Compound	Space group	Case	Theory	Remark	Result
initially bare rutile TiO2(110), after replacing 3.5 O per nm² by S	-	1.15 nm² surface cell	RPBE//r²SCAN+rVV10	sensitive to the slab's thickness	vacuum level offset between the modified and unmodified surfaces (modified minus unmodified), referenced to the bulk-like region of the slab 0.41 eV
amorphous In-Zn oxide (In:Zn = 1:1)	-	H atom (of a hydroxyl; nearest O at 0.986 and 1.68 Å; its O has Zn at 2.18 Å (which has 5 O), In at 2.24 Å (5 O), In at 2.25 Å (5 O)) at interstitial H (charge +1; as a hydroxyl; nearest metals Zn at 2.3 Å, Zn at 2.3 Å, Zn at 2.6 Å, In at 2.6 Å and In at 2.8 Å)	HSE06 on r²SCAN geometries	such values missed their lab check, which had only other elements; a learned potential made the glass	²H quadrupolar coupling constant (C_Q) 0.224 MHz; asymmetry parameter of the nuclear quadrupole interaction 0.03
HfO₂ in the tetragonal P42/nmc structure with Pr replacing 18.8% of the cations, charge-balanced by vacancies on 4.69% of the O sites	-	relaxed lattice parameters and positions (zero stress), one Hf₂₆Pr₆O₆₁ SQS, no configurational averaging	r²SCAN+rVV10	the tetragonal cell is distorted, and is tetragonal only on average; nearer to cubic than to tetragonal	mean Z* of Pr 4.14 e; mean Z* of Hf 5.21 e; mean Z* of O -2.63 e
bixbyite In2O3	Ia-3	Ti on In's site next to a vacancy of O, on the In site with 6 O neighbours at a mean 2.19 Å, net spin 1 μB at charge +2 and 0 μB at charge +1, in a metastable form at charge +1	HSE06	a lower state was found; one charge is never the lowest (negative U); the pair isn't bound at some charges	mass-weighted structural difference ΔQ = (Σ mi ΔR_i²)^½ between charge states +2 and +1 3.87 amu^½ Å; largest atom displacement on changing charge state, +2/+1 0.21 Å
monoclinic ZrO2	P21/c	Nb on Zr's site next to Y on Zr's site, charge -1, spin 1/2, about C1 symmetry, nucleus: Nb with 7 O at 2.01 to 2.28 Å, part of the defect and with the most spin	PBEsol on HSE06 geometries	-	Voronoi spin population of the atom 0.640 electrons
HfSiO₄	I4₁/amd, #141	F-on-O substitution complexed with a vacancy on the O sublattice, charge 0, spin 1/2, about Cs symmetry, nucleus: Hf with 7 O at 2.08 to 2.27 Å, 2.98 Å from the atom with the most spin	HSE06	this charge is never the stable one	Voronoi spin population of the atom 0.061 electrons; s-orbital spin population in the atom's PAW sphere 0.002 electrons; net p-electron spin within the atom's projector augmented-wave sphere 0.001 electrons; integrated d spin density inside the atomic PAW sphere 0.040 electrons
Nb on Hf's site in a stack of monoclinic HfO2(010) between Mo(110) electrodes	-	2.4 Å from the electrode's outer plane at interface 1, at a site bonded to 1 Mo + 5 O, 9.4×10¹³ per cm²	PBEsol	one site in one model; includes another atom's leaving its site; not checked against measurements	formation energy at the electrode's Fermi level (against bcc Nb and hcp Hf) 2.19 eV
zinc-blende AlAs	F-43m	Ta on Al's site, charge +2, no free-carrier scattering	r²SCAN + T-matrix and Boltzmann transport	this method missed its lab check on dopants that give free carriers; the defect's scattering is probably a little low	κ_lat(300 K) at a defect concentration of 1×10¹⁷ cm⁻³ 99.7 W/m-K; lattice thermal conductivity at 300 K for a defect concentration of 1 × 10¹⁸ cm⁻³ 93.1 W/m-K; 300 K lattice thermal conductivity at a defect density of 1E19 cm-3 64.5 W/m-K; lattice heat conductivity for 1 × 10²⁰ defects per cubic centimetre at 300 K 25.8 W/m-K; lattice part of the thermal conductivity at 300 K with 1 × 10²¹ defects per cm³ 8.31 W/m-K
single Sb adatom on clean GaAs(110)	-	-	transition-state theory on PBEsol with r²SCAN+rVV10's prefactor	the same calculation in r2SCAN+rVV10 missed its lab check on barriers	single-path hopping rate in the most favourable direction at 25 °C 1.9e+07 s⁻¹; single-path hopping rate in the most favourable direction at 100 °C 1.9e+08 s⁻¹; single-path hopping rate in the most favourable direction at 250 °C 2.7e+09 s⁻¹; single-path hopping rate in the most favourable direction at 400 °C 1.2e+10 s⁻¹
corundum (Al₂O₃)	-	La-on-Al substitution complexed with a Zn-on-Al substitution, charge 0, spin 1/2, about C1 symmetry, nucleus: Al with 6 O at 1.85 to 1.96 Å, 1.9 Å from the atom with the most spin	PBEsol on HSE06 geometries	the isotropic part lacks core polarization	a_iso(²⁷Al) -9.17 MHz; ²⁷Al dipolar hyperfine coupling b (A∥ = a_iso + 2b) 1.61 MHz
Aurivillius-phase SrBi2Ta2O9	Cmc21	In on Ta's site	HSE06	-	nearest-neighbour In–O distance, charge state 0 2.08 Å; magnitude of the In displacement from its lattice site for defect charge 0 0.10 Å; nearest-neighbour In–O distance, charge state -2 2.07 Å; magnitude of the In displacement from its lattice site for defect charge -2 0.05 Å
rutile GeO2	P42/mnm	Au on Ge's site, charge 0, spin 1/2, about C2h symmetry, nucleus: O with 3 Ge at 1.88 to 1.90 Å, 4.34 Å from the atom with the most spin, mean of 2 alike	PBEsol on HSE06 geometries	-	isotropic hyperfine parameter a for ¹⁷O -10.1 MHz; ¹⁷O anisotropic HFCC A_aniso (A∥ = A_iso + 2A_aniso) -1.13 MHz; electric quadrupole interaction constant eQV_zz/h of O-17 7.90 MHz; Voronoi spin population of the atom 0.007 electrons
cluster of 4 In atoms on adsorbate-free Ge(100) in the p(2×2) buckled-dimer reconstruction	-	most favorable adsorption geometry found, cluster unreacted with the surface	rev-vdW-DF2	the same calculation in r2SCAN+rVV10 missed its lab check; may include a change of the surface itself	energy cost of splitting off one atom as an isolated adatom 0.23 eV
Mn on the Al site at the Σ3 (112)[1-10] symmetric tilt GB in L1_2 Al₃Sc	-	1.22 solute atoms/nm²	PBEsol + Landauer transport	the same calculation in r2SCAN missed its lab check on pure metals' clean boundaries; what a magnetic solute adds depends strongly on the functional; may not be converged	added area-specific resistance vs. the undoped boundary 0.080 fΩ m²; Sharvin-corrected specific resistance 1.81 fΩ m²; average probability of electron reflection 50.6 %; Landauer conductance per unit area 0.2789 ×10¹⁵ S/m²
α-cristobalite SiO₂(101) with a single-silanol surface concentration of 4.9 × 10¹⁴ cm⁻²	-	reaction O-H* + O-AlMe2* → (O)2AlMe* + CH4 (later ligand exchange; following O-H* + AlMe3 → O-AlMe2* + CH4; the grafted Al is bonded to one O and one OH of the surface), 1.63 nm² supercell	r²SCAN+rVV10	-	zero-point energy correction to the activation energy -0.12 eV; zero-point correction to the reaction energy to the separated products -0.05 eV
CHC on Rh(100)	-	-	rev-vdW-DF2	this method missed its lab check	E_f (vs. CH₄(g), H₂(g)) 1.78 eV